{"compound": "monoclinic MgCd₂Se₃", "space_group": "No. 4", "system": "-1% uniaxial strain along [010]", "method": "vdW-DF", "direction-averaged hole mass m_h (harmonic mean) [mₑ]": 0.378}
{"compound": "tetragonal RbKMnF₄", "space_group": "No. 107", "system": "+1.5% biaxial strain in the (100) plane", "method": "GGA-PBE", "direction-averaged hole mass m_h (harmonic mean) [mₑ]": 1.242, "largest single-site spin moment (m_max) [μB]": 4.464, "energy relative to the unstrained structure [meV/atom]": 1.478, "half-trace of the in-plane stress tensor (compression negative) [GPa]": 1.081}
{"compound": "calcite LuBO₃", "space_group": "No. 167", "method": "r²SCAN", "direction-averaged hole mass m_h (harmonic mean) [mₑ]": 1.329}
{"compound": "triclinic In₂YAlN₄", "space_group": "No. 1", "method": "DFT-LDA", "remark": "doubtful", "direction-averaged hole mass m_h (harmonic mean) [mₑ]": 1.592}
{"compound": "monoclinic Sc₂In₃GaN₆", "space_group": "No. 8", "method": "DFT-LDA", "remark": "doubtful", "direction-averaged hole mass m_h (harmonic mean) [mₑ]": 0.658}
{"compound": "GaSBr", "space_group": "Pmmn", "method": "r²SCAN", "direction-averaged hole mass m_h (harmonic mean) [mₑ]": 0.679}
{"compound": "trigonal ordered Si₀.₅Ge₀.₅", "space_group": "No. 156", "system": "at 1 GPa", "method": "GGA-PBEsol", "direction-averaged hole mass m_h (harmonic mean) [mₑ]": 0.149}
{"compound": "Cs2Sn2Cl3Br3", "space_group": "P4mm", "method": "r²SCAN", "direction-averaged hole mass m_h (harmonic mean) [mₑ]": 0.146}